formula, symmetry, system, method, result
AuSrSb, P6_3/mmc, using the BaAuSb cell parameters, PBEsol, avg. NN distance r_NN 3.022 Å; average Sr-site bond length (12 nearest neighbors) 3.582 Å
SnCu2In, P-6m2, using the AgCu2Sn cell parameters, PBEsol, avg. NN distance r_NN 2.520 Å; average In-site bond length (6 nearest neighbors) 2.647 Å
ε-TiH2, -, shear strain of +2.25% between the [001] and [110] directions, PBEsol, avg. NN distance r_NN 1.891 Å; shortest Ti–neighbor distance in the first coordination shell 1.891 Å; maximum first-shell Ti–neighbour separation r_max 1.900 Å
HfV2NbN4, P-6m2, -, PBEsol, avg. NN distance r_NN 2.105 Å; lattice constant a 2.899 Å; unit-cell parameter c 10.61 Å; average V-site bond length (6 nearest neighbors) 2.080 Å
Na2Se, Fm-3m, on the lattice of Na2S, PBEsol, avg. NN distance r_NN 2.819 Å; average Se-site bond length (8 nearest neighbors) 2.819 Å
NaNCO, R3m, "biaxially strained by +2% in the (11-20) plane, cell otherwise fixed", r2SCAN, avg. NN distance r_NN 1.513 Å; shortest Na–neighbor distance in the first coordination shell 2.452 Å; maximum first-shell Na–neighbour separation r_max 2.526 Å
tetragonal PtS, -, "-2.25% strain along [001], no Poisson relaxation", PBEsol, avg. NN distance r_NN 2.282 Å; shortest Pt–neighbor distance in the first coordination shell 2.282 Å; maximum first-shell Pt–neighbour separation r_max 2.282 Å
YPS4, I-4, on the lattice of InPS4, PBEsol, avg. NN distance r_NN 2.145 Å; average Y-site bond length (4 nearest neighbors) 2.640 Å
ZnPdF6, R-3, using the PdCdF6 cell parameters, PBEsol, avg. NN distance r_NN 1.949 Å; average Zn-site bond length (6 nearest neighbors) 2.042 Å
MoNbTaC2, R3m, using the TaVMoC2 cell parameters, PBEsol, avg. NN distance r_NN 2.100 Å; average Nb-site bond length (6 nearest neighbors) 2.176 Å
ZrRuNb2N4, P-6m2, on the lattice of ZrTaNb2N4, PBEsol, avg. NN distance r_NN 2.197 Å; average Ru-site bond length (6 nearest neighbors) 2.202 Å
VKF3, Pm-3m, using the KMgF3 cell parameters, PBEsol, avg. NN distance r_NN 2.157 Å; average V-site bond length (6 nearest neighbors) 1.992 Å
MoSi2-type Ni2Ta, -, "+2% strain along [110], no Poisson relaxation", PBEsol, avg. NN distance r_NN 2.567 Å; shortest Ta–neighbor distance in the first coordination shell 2.567 Å; maximum first-shell Ta–neighbour separation r_max 2.605 Å
PbTe, Fm-3m, using the BaTe cell parameters, PBEsol, avg. NN distance r_NN 3.471 Å; average Pb-site bond length (6 nearest neighbors) 3.471 Å
Al2CuRh, P3m1, using the AgCuAl2 cell parameters, PBEsol, avg. NN distance r_NN 2.556 Å; average Rh-site bond length (12 nearest neighbors) 2.729 Å
rock salt TaC, -, "biaxially strained by +1.6% in the (001) plane, cell otherwise fixed", PBEsol, avg. NN distance r_NN 2.220 Å; shortest C–neighbor distance in the first coordination shell 2.220 Å; maximum first-shell C–neighbour separation r_max 2.255 Å
B3 ZnO, -, "biaxially strained by +2.25% in the (001) plane, cell otherwise fixed", PBEsol, avg. NN distance r_NN 2.000 Å; shortest Zn–neighbor distance in the first coordination shell 2.000 Å; maximum first-shell Zn–neighbour separation r_max 2.000 Å
NbWC, R3m, using the WMoC cell parameters, PBEsol, avg. NN distance r_NN 2.095 Å; average Nb-site bond length (3 nearest neighbors) 2.129 Å
6H-SiC, P63mc, "+2.4% biaxial strain in the (11-20) plane, other dimensions held", PBEsol, avg. NN distance r_NN 1.908 Å; shortest Si–neighbor distance in the first coordination shell 1.907 Å; maximum first-shell Si–neighbour separation r_max 1.936 Å
AlLi, Fd-3m, using the LiZn cell parameters, PBEsol, avg. NN distance r_NN 2.625 Å; average Al-site bond length (8 nearest neighbors) 2.625 Å
ordered In0.5Sc0.5N, P3m1, using the InAlN2 cell parameters, PBEsol, avg. NN distance r_NN 2.017 Å; average Sc-site bond length (4 nearest neighbors) 2.004 Å
Pb2BaAs2, P-3m1, using the BaCd2As2 cell parameters, PBEsol, avg. NN distance r_NN 2.898 Å; average Pb-site bond length (4 nearest neighbors) 2.959 Å
TiSiO4, I-4m2, "+2.4% strain along [110], no Poisson relaxation", PBEsol, avg. NN distance r_NN 1.810 Å; shortest Ti–neighbor distance in the first coordination shell 1.910 Å; maximum first-shell Ti–neighbour separation r_max 2.020 Å
CdTi2, I4/mmm, using the Ti2Pd cell parameters, PBEsol, avg. NN distance r_NN 2.693 Å; average Cd-site bond length (8 nearest neighbors) 2.759 Å